Task: estimate the r²SCAN result for an O atom (bonded to 2 In and 1 Ga; 2.21 Å from the defect) at an O vacancy holding two H (charge 0; as two H on metals; the missing O was bonded to 3 In and 1 Zn; nearest metals In at 1.8 Å, Zn at 2.0 Å, In at 2.2 Å, In at 2.6 Å and Ga at 3.5 Å) in amorphous InGaZnO4 (a-InGaZnO4) (remark: not checked against measurements; a learned potential made the glass; includes a lasting rearrangement of the glass; with the core hole its sign may differ).
Answer: initial-state O 1s core-level binding energy shift relative to the O average in the defect-free film -0.28 eV and initial-state O 1s core-level binding energy shift relative to the same atom in the defect-free structure 0.09 eV